Simulation summary

Sn4(C2O4)(PO4)2 (#14) by r2SCAN → mean atomic volume 15 Å³/atom
ZrNb7Ga24 (#123), single zirconium impurity atom by r2SCAN → solution energy E_sol of the solute -2.02 eV, enthalpy of solution of the dopant at saturation 0.07 eV, dopant relaxation volume 5.3 Å³, Eb (solute–vacancy) -0.10 eV